Ni8Rh2Sn (space group C2/m); r²SCAN; μ_0M_s: 0.54 T; spin polarization of the density of states at the Fermi level: -57 %
Gd6CoTe2 (space group P-62m); r2SCAN+rVV10; μ_0M_s: 2.24 T; spin polarization of the density of states at the Fermi level: -8 %
RbPu3F10 (space group C2/m); r2SCAN+U; μ_0M_s: 0.78 T
Li4CeSc3Se8 (space group R-3m); r²SCAN; μ_0M_s: 0.033 T